Calculated properties

* rhombohedral lead cerium iron oxide Pb2CeFeO6 (R3, no. 146): r²SCAN+U energy above hull 198 meV/atom, density 8.18 g/cm³
* monoclinic C16H8Cl2CuN2O4 (P2_1, no. 4): r²SCAN+rVV10 magnetisation 0.033 T
* tetragonal lanthanum platinum bismuth antimonide La2Pt4BiSb3 (P-4m2, no. 115): r2SCAN permittivity at 633 nm (ε1) 0.90, permittivity at 633 nm (ε2) 18
* monoclinic rubidium cobalt protactinium oxide Rb2Co2PaO6 (Cm, no. 8): r²SCAN+U shifted to the HSE06 gap refractive index at 589 nm (perpendicular to the ab plane) 1.91, refractive index at 589 nm (along a) 2.11, refractive index at 589 nm (along b) 2.11
* 3R-AgInO2: r2SCAN electrons per atom (filled shells, Ag 4d) 9.7, band centre from the valence band top (filled shells, Ag 4d) -2.75 eV, electrons per atom (filled shells, In 5s) 0.5, band centre from the valence band top (filled shells, In 5s) -5.53 eV, electrons per atom (filled shells, In 5p) 0.7, band centre from the valence band top (filled shells, In 5p) -3.80 eV
* orthorhombic lithium praseodymium germanide Li4Pr3Ge4 (Immm, no. 71): r2SCAN mean Bader charge (Li) 0.84 e, mean Bader charge (Pr) 1.41 e, mean Bader charge (Ge) -1.90 e
* tetragonal intermetallic MgTi2Pt3 (P4/mmm, no. 123): r2SCAN field gradient Vzz (Mg) -0.11 ×10²¹ V/m², field gradient's asymmetry (Mg) 0.00, quadrupole coupling size (Mg) 0.523 MHz, highest NQR line (Mg) 0.157 MHz, field gradient Vzz (Ti) 0.23 ×10²¹ V/m², field gradient's asymmetry (Ti) 0.00
* Cs6Au2H3Cl (C2/m): HSE06 calculated band gap 1.68 eV